First-principles data

F1 Mg1 P1 Sr1 (space group #129) by hybrid DFT (HSE06) => lattice constant a 4.182 Å, unit cell dimension c 9.092 Å, mass per unit volume 3.381 g/cc, average nearest-neighbor distance 2.536 Å, mean nearest-neighbour (NN) distance of magnesium for a coordination number of 4 2.575 Å
Au2 Cu1 (space group #63) by DFT (PBEsol) => lattice constant a 3.652 Å, mass per unit volume 16.61 g/cc, average nearest-neighbor distance 2.668 Å, mean nearest-neighbour (NN) distance of copper for a coordination number of 12 2.778 Å
Ag1 Pd1 Rh1 Zr1 (space group #47) by DFT (r2SCAN) => lattice constant a 3.729 Å, b-axis lattice constant 4.058 Å, unit cell dimension c 4.307 Å, mass per unit volume 10.41 g/cc, average nearest-neighbor distance 2.756 Å, mean nearest-neighbour (NN) distance of zirconium for a coordination number of 12 2.854 Å
indium suboxide, ultrathin sheet by r2SCAN+D3(BJ) => lattice constant a 3.185 Å, average nearest-neighbor distance 2.418 Å, thickness t measured between outermost atomic centres 3.141 Å
Fe2KSe2 (space group I4/mmm) by DFT (PBEsol) => lattice constant a 3.680 Å, unit cell dimension c 14.65 Å, mass per unit volume 5.166 g/cc, average nearest-neighbor distance 2.619 Å, mean nearest-neighbour (NN) distance of potassium for a coordination number of 20 3.702 Å
cadmium bromide, ultrathin sheet, double layer, interlayer rotation 180°, Br–Br eclipsed across the interface by r2SCAN+D3(BJ) => lattice constant a 3.983 Å, average nearest-neighbor distance 2.788 Å, thickness t measured between outermost atomic centres 10.15 Å, spacing d between monolayer centers in the bilayer 6.990 Å
MoPt2-type WPt2 by DFT (r2SCAN) => lattice constant a 2.774 Å, b-axis lattice constant 3.963 Å, unit cell dimension c 8.308 Å, mass per unit volume 20.87 g/cc, average nearest-neighbor distance 2.732 Å, mean nearest-neighbour (NN) distance of tungsten for a coordination number of 12 2.777 Å
Ca1 Ge1 N1 (space group #129) by DFT (r2SCAN) => lattice constant a 3.642 Å, unit cell dimension c 7.172 Å, mass per unit volume 4.423 g/cc, average nearest-neighbor distance 2.012 Å, mean nearest-neighbour (NN) distance of calcium for a coordination number of 5 2.538 Å